Computed values

Crystal; Functional; Interfacial energy [J m-2]
OsB₂ contact to AlN(10-10); r2SCAN; 2.64
RhBi contact to 6H-SiC(000-1); r2SCAN; 1.01
Pt₃In contact to c-BN(001); r2SCAN; 4.31
ZrPd₃ contact to Si(110); r2SCAN; 0.74
NiP contact to ZnO(000-1); r2SCAN; 1.25
Ru₂Si contact to Si(110), with segregated Sr; r2SCAN; -0.36
VNi₂Ga contact to H-terminated diamond(111); r2SCAN; 0.04
Ti₂AlN contact to CdZnTe₂(001); r2SCAN; -0.49
Sc₃Si₅ contact to Si(001), with segregated Ir; r2SCAN; 0.50
AgZn contact to SiGe(110); r2SCAN; 0.83
HfSi contact to AlGaAs₂(001); r2SCAN; 1.02
TiCu₂Al contact to InGaAs₂(001); r2SCAN; 0.76